Simulation summary

K₂TiMoO₆ (R3m) by an optimally tuned hybrid with spin-orbit coupling => calculated energy gap 3.49 eV
AsI₃ (R3̄) by HSE06+D3 => calculated energy gap 2.77 eV; vs observed: band gap = 2.54 eV (single crystal, linear extrapolation to 0 K)